{"formula": "Ca2Ga2O5(110) (Ima2)/Si(100) (Fd-3m)", "xc": "r2SCAN+rVV10 with HSE06 band edges", "VBM of the film relative to the substrate [eV]": -2.42, "CBM of the film relative to the substrate [eV]": 0.472}
{"formula": "NaBiO3(0001) (R-3)/InGaN2(010) (Pmc21) [wurtzite (10-10)]", "xc": "r2SCAN+rVV10 with HSE06 band edges", "VBM of the film relative to the substrate [eV]": -2.28, "CBM of the film relative to the substrate [eV]": -1.24}
{"formula": "Cs2ZrCl6(111) (Fm-3m)/SrMg2As2(0001) (P-3m1)", "xc": "r2SCAN+rVV10 with HSE06 band edges", "VBM of the film relative to the substrate [eV]": -4.41, "CBM of the film relative to the substrate [eV]": -1.34}
{"formula": "C2/c Nb2O5(100) on Cmc21 Zn2PN3(100)", "xc": "r2SCAN+rVV10 with HSE06 band edges", "VBM of the film relative to the substrate [eV]": -1.59, "CBM of the film relative to the substrate [eV]": -1.69}
{"formula": "GaP(110) (F-43m)/Bi2Te3(0001) (R-3m), lattice match 2", "xc": "r2SCAN+rVV10 with HSE06 band edges", "VBM of the film relative to the substrate [eV]": -0.0519, "CBM of the film relative to the substrate [eV]": 1.90}
{"formula": "Ibam SiSe2(110) on Pnma GeSe(100)", "xc": "r2SCAN+rVV10 with HSE06 band edges", "VBM of the film relative to the substrate [eV]": -1.41, "CBM of the film relative to the substrate [eV]": -0.0834}
{"formula": "GaF3(01-12) (R-3c)/HfO2(010) (Pbca)", "xc": "r2SCAN+rVV10 with HSE06 band edges", "VBM of the film relative to the substrate [eV]": -2.17, "CBM of the film relative to the substrate [eV]": -0.414}
{"formula": "OsSi(110) (P213)/Si(110) (Fd-3m)", "xc": "r2SCAN+rVV10 with HSE06 band edges", "VBM of the film relative to the substrate [eV]": 0.524, "CBM of the film relative to the substrate [eV]": 0.203}
{"formula": "I4/mcm SrS2(100) on C2/c BiVO4(11-1), fit 2", "xc": "r2SCAN+rVV10 with HSE06 band edges", "VBM of the film relative to the substrate [eV]": 2.42, "CBM of the film relative to the substrate [eV]": 1.66}
{"formula": "CuInS2(101) (I-42d)/BN(0001) (P63/mmc)", "xc": "r2SCAN+rVV10 with HSE06 band edges", "VBM of the film relative to the substrate [eV]": 0.902, "CBM of the film relative to the substrate [eV]": -3.43}
{"formula": "Zn3P2(100) (P42/nmc)/InP(110) (F-43m), lattice match 2", "xc": "r2SCAN+rVV10 with HSE06 band edges", "VBM of the film relative to the substrate [eV]": 0.428, "CBM of the film relative to the substrate [eV]": 0.217}
{"formula": "HgF2(100) (Fm-3m)/YN(100) (Fm-3m)", "xc": "r2SCAN+rVV10 with HSE06 band edges", "VBM of the film relative to the substrate [eV]": -2.03, "CBM of the film relative to the substrate [eV]": -0.608}
{"formula": "Pr2O3(0001) (P-3m1)/AgBr(100) (Fm-3m), lattice match 3", "xc": "r2SCAN+rVV10 with HSE06 band edges", "remark": "4f levels left out", "VBM of the film relative to the substrate [eV]": -0.891, "CBM of the film relative to the substrate [eV]": 2.36}
{"formula": "R-3 CaSnF6(01-12) on P63/mmc MoTe2(0001)", "xc": "r2SCAN+rVV10 with HSE06 band edges", "VBM of the film relative to the substrate [eV]": -6.31, "CBM of the film relative to the substrate [eV]": 0.450}
{"formula": "La4Ti3O12(0001) (R-3)/MgF2(101) (P42/mnm), lattice match 2", "xc": "r2SCAN+rVV10 with HSE06 band edges", "VBM of the film relative to the substrate [eV]": 3.87, "CBM of the film relative to the substrate [eV]": -1.26}
{"formula": "MgF2(110) (P42/mnm)/ZnS(110) (F-43m)", "xc": "r2SCAN+rVV10 with HSE06 band edges", "VBM of the film relative to the substrate [eV]": -4.68, "CBM of the film relative to the substrate [eV]": 1.55}